At the r2SCAN ΔSCF on r2SCAN+rVV10 geometries level, a C atom (in CH3; bonded to 3 H, and to Hf of the surface) of reacted InMe3 (split into C2H6In (on F) and CH3 (on Hf)) on fluorinated monoclinic HfO2(-111) surface (18.3 F/nm²) (θ = 0.76 nm⁻²) (remark: not checked against measurements; the surface is metastable, as it has a lower form; other products may be lower) shows a C 1s core-electron binding energy shift (ΔCEBE) from C attached to 3 H and one In in gaseous Me3In of 0.77 eV, an initial-state part of the C 1s shift (relative to C bonded to 3 H and In in gaseous InMe3) of 1.55 eV and a final-state (screening) part of the C 1s shift (relative to C bonded to 3 H and In in gaseous InMe3) of -0.78 eV. At the PBEsol ΔSCF on r2SCAN+rVV10 geometries level, a C atom (in C4H11NSi; bonded to 3 H and N; one of 2 alike) of the adsorbed product of the step O-SiMe2(NMe2)* + H → O-SiMe(NMe2)(CH2)* + H2 (earlier: SiMe2(NMe2)2 binds at O-H and loses NMe2 as HNMe2) on SiO2(101) (α-cristobalite, single SiOH: 4.9 nm⁻²) (θ = 0.61 nm⁻²) (remark: not checked against measurements; the product may have lower forms) shows a C 1s XPS chemical shift vs. C bonded to 3 H and one N in gas-phase BDMADMS of 0.18 eV.